NaAgZrCl6 (space group P-31c)
functional: r2SCAN+rVV10
effective mass of electrons in the (001) plane: 3.7 m₀

CsTlGeF6 (space group P312)
functional: r2SCAN
effective mass of electrons in the (001) plane: 1.8 m₀
electron effective mass along c: 0.60 m₀

BaYMnTe4 (space group P2_1/m)
functional: r2SCAN+rVV10
effective electron mass in the b direction: 0.057 m₀
electron effective mass at 15° from the c axis: 6.5 m₀
electron effective mass at 15° from the normal to the bc plane: 9.6 m₀

NaAgTcF6 (space group P-31c)
functional: r2SCAN
effective mass of electrons in the (001) plane: 43 m₀
electron effective mass along c: 20 m₀

Nd3RuO7 (space group Amm2)
functional: r2SCAN
effective electron mass in the a direction: 0.95 m₀
effective electron mass in the b direction: 3.8 m₀
electron effective mass along c: 18 m₀

RbAgSO4 (space group P31c)
functional: r2SCAN
effective mass of electrons in the (001) plane: 0.54 m₀
electron effective mass along c: 0.70 m₀

Na3VOS3 (space group Cmc2_1)
functional: r2SCAN
effective electron mass in the a direction: 3.5 m₀
effective electron mass in the b direction: 5.7 m₀
electron effective mass along c: 14 m₀

Nb2Ru3Ge2 (space group R3m)
functional: r2SCAN
effective mass of electrons in the (001) plane: 0.36 m₀
electron effective mass along c: 0.26 m₀

C14H24Ag2F4O4S4 (space group P-1)
functional: r2SCAN+rVV10
electron effective mass at 11° from the c axis: 4.1 m₀
electron effective mass at 13° from the normal to the bc plane: 13 m₀
electron effective mass m* along a direction tilted 10° from the reciprocal axis b*: 25 m₀

SrPtCl6 (space group R-3m)
functional: r2SCAN+rVV10
effective mass of electrons in the (001) plane: 0.60 m₀
electron effective mass along c: 0.38 m₀

FrTlBr2 (space group R-3m)
functional: r2SCAN+rVV10
effective mass of electrons in the (001) plane: 0.40 m₀
electron effective mass along c: 0.56 m₀

AgMgPt2O6 (space group Cmmm)
functional: r2SCAN
effective electron mass in the b direction: 1.8 m₀
electron effective mass along c: 3.0 m₀
effective electron mass in the a direction: 27 m₀

Ba2(HF)3(AsF6)(BF4)2F (space group P6_3/mmc)
functional: r2SCAN
effective mass of electrons in the (001) plane: 10 m₀
electron effective mass along c: 34 m₀

LaAgTeS (space group R-3m)
functional: r2SCAN+rVV10
effective mass of electrons in the (001) plane: 0.80 m₀
electron effective mass along c: 1.6 m₀

Tl5NpO6 (space group C2/m)
functional: r2SCAN
me* (13° from c*): 46 m₀

CsZnF3 (cesium zinc trifluoride) (space group P6_3/mmc)
functional: r2SCAN
effective mass of electrons in the (001) plane: 0.55 m₀
electron effective mass along c: 0.45 m₀